First-principles data

- CsBe2PH2 (Cmcm): DFT-r2SCAN electric field gradient Vzz at Cs -4.68 ×10²¹ V/m², Cs-site field-gradient asymmetry parameter 0.90, magnitude of the Cs quadrupole coupling constant 0.388 MHz, highest Cs NQR frequency 0.076 MHz, electric field gradient Vzz at Be -0.27 ×10²¹ V/m², Be-site field-gradient asymmetry parameter 0.47
- BaCu6Ge2S8 (#57): r2SCAN shifted to the HSE06 gap theoretical absorption onset energy minus bandgap 0.04 eV, direct absorption edge (α = 10 μm⁻¹) 2.78 eV, α at 589 nm (direct transitions only) 0.46 per μm, ideal solar cell efficiency for a 0.5 μm thick absorber with direct absorption only 19.4 %
- Pb2US4 (#55): DFT-HSE06 theoretical band gap Eg 1.93 eV
- Y3Pt4Si4 (#71): DFT-r2SCAN R(450 nm) 28 %, R(550 nm) 43 %, R(633 nm) 45 %, R(650 nm) 46 %
- La6Sb2PSe3 (#12): r2SCAN+rVV10 single-crystal elastic constant C46 -11.0 GPa
- VFeNiPt (#119): DFT-r2SCAN (remark: metallic, and in good metals electrons carry most of the heat) K/μ 2.10, vl 5.24 km/s, vt 2.83 km/s, average speed of sound 3.15 km/s, T_Debye 401 K, amorphous limit of the lattice thermal conductivity 1.1 W/(m·K)
- Rb2Zn3(P2O7)2 (#4): r2SCAN + spin-orbit coupling valence-band spin splitting 1 meV, conduction band spin-splitting energy 0.00 meV
- Y3Ir2PtIn3 (#189): DFT-r2SCAN yttrium 4d density of states at the Fermi energy per eV per yttrium atom 0.65, iridium 5d density of states at the Fermi energy per eV per iridium atom 0.40, platinum 5d density of states at the Fermi energy per eV per platinum atom 0.20, indium 5s density of states at the Fermi energy per eV per indium atom 0.039, indium 5p density of states at the Fermi energy per eV per indium atom 0.52
- Ti5Ir6Zn (#71): DFT-r2SCAN interband contribution to ε2 at 0.5 eV 35, interband contribution to ε2 at 0.75 eV 27, interband contribution to ε2 at 1 eV 20, interband contribution to ε2 at 1.25 eV 22, interband contribution to ε2 at 1.5 eV 25, interband contribution to ε2 at 2 eV 30
- Ca2Pd2Pt (#15): DFT-r2SCAN ρλ figure of merit along the worst transport axis 37.9 ×10⁻¹⁶ Ω m²
- ZrPt7Si2 (#139): DFT-r2SCAN number of electrons in occupied 4d states per Zr atom 2.9, centre of gravity of the occupied Zr 4d states with respect to the Fermi energy -3.95 eV, number of electrons in occupied 5d states per Pt atom 9.0, centre of gravity of the occupied Pt 5d states with respect to the Fermi energy -4.07 eV, number of electrons in occupied 3p states per Si atom 2.8, centre of gravity of the occupied Si 3p states with respect to the Fermi energy -5.56 eV
- Ba3Ag2Au4 (C2/m): DFT-r2SCAN width of the energy range where the principal components of Re ε differ in sign 0.00 eV, average interband dielectric loss factor ε″ over the 800–2500 nm band 16
- Sr4Sb2S (#64): DFT-HSE06 theoretical minimum direct band gap 1.62 eV, theoretical Eg (with SOC) 1.48 eV, theoretical spin-orbit-corrected direct band-gap energy 1.48 eV
- Fe2RuZnC (#123): DFT-r2SCAN net magnetization 0.00 μ_B/atom
- Bi4MnTe7 (#12): r2SCAN+rVV10 electric field gradient Vzz at Mn -4.30 ×10²¹ V/m², Mn-site field-gradient asymmetry parameter 0.05, magnitude of the Mn quadrupole coupling constant 34.3 MHz, highest Mn NQR frequency 10.3 MHz
- Cd5(BO3)3F (#8): r2SCAN shifted to the HSE06 gap direct absorption edge (α = 1 μm⁻¹) 4.46 eV, theoretical absorption onset energy minus bandgap 1.07 eV, direct absorption edge (α = 10 μm⁻¹) 5.51 eV, α at 589 nm (direct transitions only) 0.00 per μm, ideal solar cell efficiency for a 0.5 μm thick absorber with direct absorption only 0.1 %